First-principles data

Formula	Space group	Theory	Formation energy [eV atom⁻¹]
strontium lutetium oxide	No. 62	r2SCAN	-3.63
BiTa$_{3}$Nb$_{8}$O$_{28}$F$_{4}$	No. 65	HSE06	-2.68
LaAlGe2O7	P21/c	r2SCAN+rVV10	-2.71
Hf$_{3}$Zr$_{6}$N	No. 36	r2SCAN	-0.41